PBEsol run on rhombohedral Tl₂Zn₃Se₆ (R3, #146) finished: elastic constant C44 = 14.49 GPa, highest zone-centre vibration of the computed cell = 233.2 cm⁻¹, Poisson's ratio (Hill average) = 0.301, longitudinal speed of sound in a polycrystal = 3.244 km/s, transverse speed of sound in a polycrystal = 1.732 km/s, elastic Debye temperature = 196.1 K
r2SCAN run on monoclinic Cu₉Hf₂Sc (C2/m, #12) finished: density of states within about 0.4 eV of the Fermi level = 0.748 states/eV per atom
r2SCAN run on tetragonal NiPtCoFe (I4̄m2, #119), neutral missing Co atom (VCo), 32-site supercell finished: mean outward shift of the defect site's first shell of neighbours = -0.019 Å, largest shift of a host atom = 0.072 Å
HSE06 run on Co4MnAlGa2 (P4/mmm) finished: density of states within about 0.4 eV of the Fermi level = 0.445 states/eV per atom, spin polarisation near the Fermi level = -45.89 %, largest spin moment on one atom = 3.658 μB